crystal, space group, experimental value, method, remark, calculated Eg [eV]
K2Bi8Se13, C2/m, "K2Bi8Se13 (β, P21/m): optical gap 0.54 eV (approximate value, optical)", r2SCAN+rVV10, -, 1.07
Cs2CoPdO4, C2/m, -, r2SCAN+U+rVV10, -, 0.79
Tl3Fe2I8, P1, -, r2SCAN+U+rVV10, -, 1.09
AuGaSe2, P42/m, -, GW (G0W0 from r2SCAN), -, 3.35
TcHBrCl6, P1, -, HSE, -, 2.67
SrAgFe2Cl8, C2/m, -, r2SCAN+U+rVV10, -, 0.87
hexagonal close-packed Tb, -, "band gap 0 eV (a metal, no gap)", r²SCAN, 4f levels left out, 0.00
YbY2S4, I-42d, -, HSE, -, 1.74
double perovskite LiPr2RuO6, -, -, r²SCAN, 4f levels left out, 1.28
KYZnBr6, P-31c, -, HSE, -, 4.76
KO4H4F, Pbca, -, r²SCAN, -, 5.24
Ba2Ca2Bi2O, I4/mmm, -, r2SCAN+rVV10, -, 0.65
TlAg2RhF6, R-3, -, HSE, -, 3.47
BaGa2GeO6, C2/c, -, HSE, -, 4.32
KSiSe3, P-1, -, HSE, -, 2.34
LaPo2, P4/nmm, -, HSE, -, 0.00